DFT results

crystal; space group; system; method; remark; EA [eV]
RbCdInCl6(11-20) surface; P312; film thickness 13.3 Å; HISS; -; 3.59
InSbSSe2; -; neutral Se vacancy (next to 3 Sb) in a sheet, 35-atom cell; DFT-r2SCAN; doubtful; 4.40
CdHg2ZnS4(100) surface; I-42m; film thickness 11.5 Å; DFT-r2SCAN; -; 5.43
FrGaSSe(110) surface; P-1; film thickness 10.6 Å; DFT-PBEsol; -; 2.60
Ba2Cu2Cd2S5(100) surface; C2/m; film thickness 13.2 Å; BEEF-vdW; -; 2.94
Li2SrSe2(11-20) surface; P-3m1; film thickness 6.4 Å; DFT-HSE06; -; 2.04
TlNiO3(100) surface; Pnma; film thickness 5.3 Å; DFT-HSE06; -; 5.70
TiCl2; R3m; 2D sheet, 3-layer stack; r²SCAN+rVV10; -; 3.47
KScTi2O6(001) surface; C2/c; film thickness 8.8 Å; DFT-r2SCAN; -; 2.35
RuTlF6(11-20) surface; R-3m; film thickness 7.7 Å; HISS; -; 6.18
Sc3GaN4(010) surface; C2/m; film thickness 7.8 Å; DFT-HSE06; -; 2.31
NbS2F2; P-1; sheet, 1 layer; rVV10; -; 4.00